Crystal & Space group & Case & Theory & Remark & Result \\
\hline
LaN₂Re & I4̄2d, no. 122 & - & r²SCAN & - & atomic volume 14.6 Å^3/atom \\
Cd₄O₄Tl & I4/m, no. 87 & - & GGA-PBEsol & - & ρ_calc 8.60 g/cm³; energy above the lowest-energy combination of other phases 134 meV atom⁻¹; DOS at EF 0.21 per eV per atom \\
La₃Mg₂O₉Ta & P2₁/c, no. 14 & - & r²SCAN & - & magnetic moment per atom 0.00 μ_B/atom \\
Ag₄P₁₂Zn & P2₁, no. 4 & - & r²SCAN & - & energy above the lowest-energy combination of other phases 22 meV atom⁻¹ \\
Cd2GaAsS2 & Cmc21 & - & r²SCAN+rVV10 & - & magnetic moment per atom 0.00 μ_B/atom \\
GeO₄Si & I4̄, no. 82 & temperature: 300, grain: 20 & Boltzmann equation in PET-MAD, on a structure that the potential relaxed and DFT didn't & - & proportion of lattice thermal conductivity due to interband phonon tunnelling at room temperature (Boltzmann transport, machine-learned interatomic potential) 1.21 %; relative weight of the four-phonon channel in the scattering of phonons that carry heat, from MLIP-based Boltzmann transport at room temperature 27.4 %; Λ50 at room temperature (phonon BTE, MLIP) 28.1 nm; a-axis lattice thermal conductivity at room temperature (BTE, machine-learned potential) 16.14 W m-1 K-1; κph,b (300 K, MLIP + BTE) 16.14 W m-1 K-1; lattice thermal conductivity along the c axis at room temperature (BTE, MLIP) 11.14 W m-1 K-1 \\
(1 1 2) Ge₄Ir₄NbTa₂V surface & I4̄2m, no. 121 & - & r²SCAN & may be polar & surface energy 2.13 J m⁻² \\
Bi₂SSe₂ & R3̄m, no. 166 & - & HSE06+D3 & - & computed band gap 0.55 eV \\
B₃CaO₇Sc & Cmm2, no. 35 & - & r²SCAN & - & electronic contribution to the dielectric constant 3.46; frequency of the lowest Γ-point optical mode 134 cm^-1; highest zone-centre phonon wavenumber with the longitudinal-optical (LO) correction 1327 cm^-1 \\
CrNbO4 & Pbcn & (110) surface & r²SCAN+U & - & surface energy 1.41 J m⁻² \\
CuBe4CoO6 & R3m & - & r²SCAN+U & - & ρ_calc 4.51 g/cm³; energy above the lowest-energy combination of other phases 15 meV atom⁻¹ \\
BiPtRa & P6̄m2, no. 187 & - & r²SCAN, intrinsic part, bands filled at 300 K & - & SHC for spin along the spin-current direction (r2SCAN) 571 ħ/e S/cm; r2SCAN SHC 455 ħ/e S/cm \\
HfO₄Pt & Cmmm, no. 65 & - & r²SCAN, harmonic & - & r2SCAN-calculated lowest optical vibrational frequency at Γ (minus sign for imaginary modes) 120 cm^-1; highest Γ-point phonon frequency without LO-TO splitting (r2SCAN) 797 cm^-1; lowest phonon frequency at cell-doubling wave vectors from r2SCAN (negative values denote imaginary modes) -54 cm^-1; r2SCAN most negative phonon frequency (0 if no imaginary modes) -54 cm^-1; r²SCAN maximum phonon frequency ω_max 812 cm^-1 \\
Ni3BeB2 & Fmm2 & - & r²SCAN & - & computed band gap 0.00 eV \\
(1 1 4) Cs₂K₃O surface & Immm, no. 71 & - & GGA-PBEsol & perhaps lowered by a distortion & surface energy 0.07 J m⁻² \\
Cr₃Fe₂O₁₂ & Pbcn, no. 60 & - & r²SCAN+U & - & ρ_calc 3.64 g/cm³; energy above the lowest-energy combination of other phases 12 meV atom⁻¹ \\
YAs & P63/mmc & - & Meep, on r²SCAN & - & 365 nm extinction ratio as a wire-grid polarizer 22.1 dB; wire-grid polarizer transmittance at 365 nm 68 % \\
Ru₂SiZr & Fm3̄m, no. 225 & temperature: 300 & r²SCAN & - & phonon thermal conductivity κph in the direction where it is highest, from the Boltzmann equation with r2SCAN at room temperature 16.15 W m-1 K-1; κL (avg., isotopically pure, 300 K, r2SCAN-BTE) 18.36 W m-1 K-1; four-phonon (4ph) share of scattering among the phonons responsible for heat transport at room temperature from the Peierls–Boltzmann equation in r2SCAN 6.6 %; phonon MFP at 50% of cumulative κL at room temperature from the Boltzmann transport equation with r2SCAN 21.9 nm; BTE-calculated LTC along the a axis at room temperature using r2SCAN 16.15 W m-1 K-1; b-axis lattice thermal conductivity at room temperature from the Boltzmann transport equation with r2SCAN 16.15 W m-1 K-1 \\
Ag₃CuSi₂Te₆ & P1, no. 1 & - & r²SCAN+rVV10 & - & E_form -0.07 eV atom⁻¹ \\
HgIn₄P₄S & R3m, no. 160 & - & AMSET without the carriers' screening of phonons (r²SCAN's bands fitted to HSE06's, with spin-orbit coupling) & - & hole mobility at 600 K (AMSET) 16 cm²/(V s); p-type PF_max (AMSET, 600 K) 14.2 μW/(cm K²); thermoelectric power from AMSET for 10¹⁹ holes/cm³ at 600 K 395 μV/K; ZT_max (p-type, T = 600 K, κph assumed) 0.46; hole mobility μh at 600 K along the second-highest-mobility axis (AMSET) 22 cm²/(V s); hole POP scattering rate at 600 K (undoped crystal) 137.1 per ps \\
As₄Bi₄O₁₁S & P1, no. 1 & - & DD-RSH-CAM with spin-orbit coupling & - & computed band gap 3.56 eV \\
Ag₃O₅Rb₁₂ & P321, no. 150 & - & r²SCAN+rVV10, for the best-conducting or the mean polarisation & - & lowest plasmon excitation energy (polarization-averaged or polarized along the best-conducting direction) 1.92 eV \\
ZrGe2 & Cmcm & - & r²SCAN & - & ρ_calc 7.17 g/cm³; energy above the lowest-energy combination of other phases -43 meV atom⁻¹; cohesive energy 5.11 eV atom⁻¹; DOS at EF 0.26 per eV per atom \\
alpha-potassium nitrate & Pnma, no. 62 & temperature: 300 & Boltzmann equation in r²SCAN & - & mean fractional phonon linewidth at room temperature from r²SCAN Boltzmann transport calculations 39.24 % \\